When the (001) surface of Ga2Al2GeO8 (space group C2/m) (15.2 Å film) is calculated with MACE-MPA-0+D3(BJ) (machine-learned potential), the surface energy per unit area is 1.51 J m-2. When an ultrathin sheet of BiSbSeTe₂ (space group C2/m, #12) (2-layer slab) is calculated with PBE+D4, the electron affinity (EA) is 4.51 eV. When an ultrathin sheet of BiMoN₃ (space group P4mm, #99) (1 monolayer) is calculated with DFT (LDA), the energy of cleavage is 2.48 J m-2. We ran DFT-r2SCAN on a P-for-As substitution in Rh₂As (space group Fm-3m, #225) (1 of 8 replaced) and found that its ΔE_sub is -0.82 eV. When an ultrathin sheet of diantimony trisulfide (space group Pnma, #62) (2-layer slab) is calculated with PBE+D3, the electron affinity (EA) is 4.46 eV. We ran PBE+D3(BJ) on an ultrathin sheet of Sn₃S₄Se₂ (space group Cm, #8) (1 monolayer) (remark: doubtful) and found that its electron affinity (EA) is 5.31 eV. When In₃Al₃P₃Sb₂As (space group P31m, #157) is calculated with DFT (LDA), the volume per atom is 25.4 Å3/atom. When the (010) surface plane of ferroselite (iron diselenide) (film thickness 11.6 Å) is calculated with r²SCAN+rVV10 (remark: doubtful: it includes the strain energy of another functional's geometry), the surface energy per unit area is 1.35 J m-2. We ran DFT-r2SCAN on a neutral Al vacancy in GaAlPSb (space group R3m, #160) ((0001) biaxial strain ε = -2.25% (indexed on the ordered crystal's axes), 28 atoms per cell, elemental reference states) and found that its defect formation energy is 1.29 eV. When the (010) surface plane of Fe₂SbAsS₂ (space group Pc, #7) (film thickness 11.6 Å) is calculated with DFT-PBE (remark: doubtful), the surface energy per unit area is 0.95 J m-2. We ran MACE-MPA-0 (machine-learned potential) on the (11-20) surface plane of ordered ZnS₀.₅Te₀.₅ (space group R3m, #160) (film thickness 8.1 Å) and found that its surface energy per unit area is 0.18 J m-2. When a W-for-Mo substitution in MoSTe (space group P6₃mc, #186) (1 of 8 replaced) is calculated with PBE0@PBE, the calculated maximum bandgap in the neighbourhood of the Fermi energy is 1.439 eV and the calculated energy gap between occupied and unoccupied states is 1.439 eV. We ran DFT (LDA) on an ultrathin sheet of ZrSeTe (space group P3m1, #156) (2-layer slab) (remark: doubtful) and found that its work function is 5.31 eV. We ran DFT-PBEsol on ordered AlP₀.₂₅Sb₀.₇₅ (space group I-42m, #121) (remark: doubtful) and found that its mean electronic dielectric constant ε∞ is 11.29 and its n_avg (long-wavelength limit, mean over directions) is 3.359. When Li2ZrN2 (space group P-3m1) is calculated with DFT-PBE (remark: doubtful: it includes the strain energy of another functional's geometry), the E_form is -1.17 eV/atom. When the (110) surface plane of zinc-blende tin monocarbide (3.6 Å film with H-terminated surfaces) is calculated with HSE06@PBE, the electron affinity (EA) is 1.76 eV.